Computed values

At the r2SCAN meta-GGA level, rhombohedral IGZO (R3m, rhombohedral) (ordered model, O site coordinated by 1 Ga and 3 In) shows a shortest O–Ga interatomic distance of 1.95 angstrom, a bond-stretching force constant k between O and its nearest Ga neighbor of 5.6 eV/Å², a radial distance R of the 3 nearest In atoms from O of 2.20 angstrom and an O–In bond-stretching stiffness for each of the 3 In atoms closest to O of 4.2 eV/Å².

According to r²SCAN ΔSCF on r²SCAN+rVV10 geometries, an F atom (bonded to Si of the surface) of reacted F2 (split into F (on Si) and FHO (with OH from the slab, with no bond to the surface)) on amorphous SiO₂ surface with OH at an areal density of 4.1 nm⁻² (0.69 nm⁻² coverage) (remark: not checked against measurements; one small patch, and a learned potential made the glass; the surface is metastable, as it has a lower form; other products may be lower) has a ΔEB(F 1s) relative to F-bound F in F₂ gas of -4.31 eV, a F 1s core-level shift in the initial-state approximation (referenced to F bonded to F in gas-phase F₂) of -2.90 eV and a ΔBE_final-state(F 1s) relative to F bonded to F in F₂(g) of -1.41 eV.

At the rev-vdW-DF2//r²SCAN+rVV10 level, the reaction O-H* + MoCl5 → O-MoCl4* + HCl at a full inhibitor layer of HCOOH (bound by HCOOH + OH* → CHO2* + H2O; 4.5 per nm²) on a-Al₂O₃ slab with 7.2 surface OH per nm² (in-plane cell area 1.11 nm²) (remark: not checked against measurements; one patch of a glass that a learned potential made; other bonds change too; the slab has a lower form) shows an energy of the adsorbed products relative to the separated reactants of 0.11 eV and an E(separated products) − E(separated reactants) of 0.44 eV.

According to r2SCAN meta-GGA, a Ga atom (neighbours O at 1.82, 1.84 and 1.85 Å; nearest metal Zn at 3.04 Å; 1.84 Å from the defect) with the most spin in its sphere at an O vacancy (charge +1; the missing O was bonded to 3 Ga; nearest metals Ga at 1.8 Å, Ga at 2.0 Å, Ga at 2.2 Å, Zn at 2.9 Å and Ga at 2.9 Å) in amorphous In-Ga-Zn oxide (In:Ga:Zn = 1:4:1) (remark: not checked against measurements; a learned potential made the glass; it may ionize in a larger cell; this method's Ga and In couplings were 30 to 70% too small in two measured radicals; the isotropic part lacks core polarization; this form is never the stable one in HSE06) has a ⁶⁹Ga Fermi-contact hyperfine constant of 1966 MHz, a smallest-magnitude principal value of the ⁶⁹Ga hyperfine tensor of 1906 MHz, an intermediate-magnitude ⁶⁹Ga A-tensor principal component of 1907 MHz and a ⁶⁹Ga hyperfine coupling Azz (largest-magnitude principal value) of 2084 MHz.

According to HSE06 hybrid DFT, C in an interstitial position in β-trisilicon tetranitride (P6₃/m, hexagonal) (M_tot = 1 μ_B at q = +3, M_tot = 0 μ_B at q = +2, metastable state at q = +2) has a configuration coordinate displacement ΔQ for the +3/+2 transition of 1.55 amu^½ Å and a maximum displacement of any atom between the q = +3 and q = +2 geometries of 0.21 angstrom.

At the ωB97M-V//ωB97X-D3(BJ) level, the gas-phase fragmentation [FSO₃H]⁻ (weakly associated fragments) → [OSFO₂]⁻ + H (parent molecule: fluorosulfonic acid) (remark: not checked against measurements) shows a dissociation energy D_0 of 1.58 eV.

According to PBE0-D3(BJ)//ωB97X-D3(BJ), the gas-phase ion-pair formation e⁻ + GaMe3(AsH3) → GaMe3⁻ + AsH3⁺ + e⁻ (remark: not checked against measurements) has a thermochemical threshold at 0 K of 10.09 eV.

At the PBE0-D3(BJ)/SMD//B3LYP-D4 level, the aqueous cleavage of the Hf-O bond of Hf(OH)3-OZr(OH)3 (a cluster model of doped or mixed HfO2) by HF with H3O⁺ (via initial addition of the incoming ligand to the metal, 1 M etchant as a preformed complex, 3 added explicit waters) (remark: this method missed its lab check; includes the metal's uptake of water; the metal may hold too few waters; forms with a further bridge, which can be much lower, were left out) shows a free energy of the pre-reaction complex with respect to the isolated reactants at 25 °C of -98.6 kJ mol⁻¹, a free energy of the Hf–F bond-forming transition state TS1 relative to the isolated reactants at 25 °C of -84.5 kJ mol⁻¹, a Gibbs free energy of the first intermediate (bond intact, new non-water ligand on the metal) relative to the separated reactants at 25 °C of -149.7 kJ mol⁻¹, a TS2 free energy vs. free reactants (2 H transfers, 25 °C) of -103.2 kJ mol⁻¹, a Gibbs free energy change at 25 °C from the separated reactants to the second intermediate, with the bond intact and a new non-water ligand on the metal center of -159.6 kJ mol⁻¹ and a ΔG(TS3, Hf–O cleavage) vs. separated reactants at 25 °C of -96.0 kJ mol⁻¹.